We ran one-shot HSE06 on r²SCAN+rVV10 orbitals and geometries on an isolated slab with 4 metal-atom layers built from bulk P21/c ZrO<sub>2</sub> in the (111) orientation (bare surfaces) (remark: this method missed its lab check; the k-mesh can miss a band edge) and found that its ionisation energy (from the bulk band edge, mean of both faces) is 7.96 eV.
When Ta(NH<sub>3</sub>)F adsorbed on (10-11)-oriented ε-TaN terminated by nitrogen atoms is calculated with optB88-vdW//rev-vdW-DF2 (remark: the same calculation in rev-vdW-DF2 missed its lab check), the formation energy (against Ta(s), HF(g), NH3(g) and H2(g)) is -2.87 eV.
We ran r²SCAN+rVV10 on GaMe3 adsorbed on Ir(111), with a quarter layer of O in fcc hollows (2×2) (associative (non-dissociative) adsorption at 0.98 nm⁻²) (remark: at best metastable, as a reacted form is lower in r2SCAN+rVV10) and found that its net Bader charge on the adsorbate is 0.07 e and its work function change on adsorption is -0.30 eV.
When a C atom (in C10H10Hf; bonded to H, 2 C and Hf; one of 7 alike) of reacted HfCp2Me2 (split into C10H10Hf (on W) and 2 × CH3 (on W)) on bare W(110) (coverage 0.88 per nm²) is calculated with r²SCAN+rVV10 (remark: other products may be lower), the bond length C-H is 1.08 Å, the shortest bond length C-C is 1.41 Å, the longest bond length C-C is 1.42 Å, the bond length C-Hf is 2.49 Å and the height above the adsorbate-free surface's top heavy atom is 3.6 Å.